- H interstitial segregant at the (112)[1-10] symmetrical tilt grain boundary in C11b-type MoSi2, solute coverage of one atom per 0.82 nm²: RPBE (remark: not checked against measurements) segregation energy at the most stable site, relative to an interstitial site in bulk MoSi2 (negative = favourable) -0.90 eV